Calculated properties

Within transition-state theory on r²SCAN+rVV10, tricarbonyl(1,3-cyclohexadiene)ruthenium adsorbed on a full inhibitor layer of butanethiol (bound by BuSH → C4H9S* + ½ H2; 5.7 per nm²), less one molecule per cell, on pristine Ru(0001) (supercell area 1.57 nm², p$_{gas}$ = 10 Pa) (remark: not checked against measurements; with estimated vibrations) is found to have a log10 of the equilibrium fractional coverage by the intact molecule at 250 °C, ignoring reactions of -10.3.
MoO2Cl2 adsorbed on a full inhibitor layer of hexamethyldisilazane (bound by SiMe3(NHSiMe3) + H* → SiC3H9* + SiC3H11N; 2.7 per nm²), less one molecule per cell, on amorphous Al2O3 with 7.2 OH per nm² (1.11 nm² cell, gas at 10 Pa) was studied in transition-state theory on r²SCAN+rVV10 (remark: not checked against measurements; one patch of a glass that a learned potential made; the slab has a lower form; with estimated vibrations), where its log10 of the equilibrium fractional coverage by the intact molecule at 400 °C, ignoring reactions equals -4.4.
Within transition-state theory on optB88-vdW//r²SCAN+rVV10, tricarbonyl(trimethylenemethane)ruthenium adsorbed on a full inhibitor layer of 1-hexyne (bound by BuCCH → C6H9* + ½ H2; 5.6 per nm²), less one molecule per cell, on bare TiN(100) (1.78 nm² cell, gas at 10 Pa) (remark: not checked against measurements; with estimated vibrations) is found to have a log10 of the equilibrium fractional coverage by the intact molecule at 250 °C, ignoring reactions of -7.4.
Within transition-state theory on ωB97M-V//r²SCAN+rVV10, H2 adsorbed on β-Si3N4(0001) with 6.0 OH and 6.0 NH per nm², carrying the product of O-H* + MoO2(acac)2 → O-MoO2(acac)* + Hacac (supercell area 1.50 nm², p$_{gas}$ = 10 Pa) (remark: not checked against measurements; the slab has a lower form) is found to have a log10 of the equilibrium fractional coverage by the intact molecule at 250 °C, ignoring reactions of -7.4.
Within transition-state theory on r²SCAN+rVV10, HfCl4 adsorbed on a full inhibitor layer of acetic acid (bound by AcOH + OH* → C2H3O2* + H2O; 3.4 per nm²) on a-SiO$_2$ with an OH site density of 4.1 sites/nm² (supercell area 1.45 nm², p$_{gas}$ = 10 Pa) (remark: not checked against measurements; one patch of a glass that a learned potential made; the slab has a lower form; with estimated vibrations) is found to have a log10 of the equilibrium fractional coverage by the intact molecule at 250 °C, ignoring reactions of -0.7.
Within transition-state theory on ωB97M-V//r²SCAN+rVV10, tetrakis(dimethylamido)hafnium adsorbed on a full inhibitor layer of bis(dimethylamino)dimethylsilane (bound by SiMe2(NMe2)2 + H* → SiC4H12N* + C2H7N; 1.7 per nm²) on a-HfO$_2$ with an OH site density of 6.7 sites/nm² (supercell area 1.19 nm², p$_{gas}$ = 10 Pa) (remark: not checked against measurements; one patch of a glass that a learned potential made; with estimated vibrations) is found to have a log10 of the equilibrium fractional coverage by the intact molecule at 250 °C, ignoring reactions of -6.0.
Within transition-state theory on r²SCAN+rVV10, HfCl4 adsorbed on a full inhibitor layer of trimethoxy(phenyl)silane (bound by SiPh(OMe)3 → SiC9H13O3* + ½ H2; 1.3 per nm²), less one molecule per cell, on pristine W(110) (supercell area 1.48 nm², p$_{gas}$ = 10 Pa) (remark: not checked against measurements; with estimated vibrations) is found to have a log10 of the equilibrium fractional coverage by the intact molecule at 250 °C, ignoring reactions of 0.0.
HfCl4 adsorbed on a full inhibitor layer of butanethiol (bound by BuSH + OH* → C4H9S* + H2O; 3.1 per nm²) on a-Ta$_2$O$_5$ with an OH site density of 4.7 sites/nm² (supercell area 1.27 nm², p$_{gas}$ = 10 Pa) was studied in transition-state theory on HSE06-D3(BJ)//r²SCAN+rVV10 (remark: not checked against measurements; one patch of a glass that a learned potential made; the slab has a lower form; with estimated vibrations), where its log10 of the equilibrium fractional coverage by the intact molecule at 250 °C, ignoring reactions equals 0.0.